| formula | case | functional | remark | smallest-magnitude principal component of the indium-115 hyperfine interaction [MHz] | A(¹¹⁵In) principal value (second largest in magnitude) [MHz] | largest-magnitude principal value of the ¹¹⁵In hyperfine tensor [MHz] |
|---|---|---|---|---|---|---|
| bixbyite indium sesquioxide | Zr–F defect pair (Zr_In–F_i), charge +1, spin 1/2, on the In site with 6 O at a mean 2.19 Å, about C1 symmetry, nucleus: In with 6 O at 2.09 to 2.23 Å, 2.13 Å from the atom with the most spin | HSE06 | a lower, rearranged state exists; the isotropic part lacks core polarization | -92.3 | -94.7 | -100 |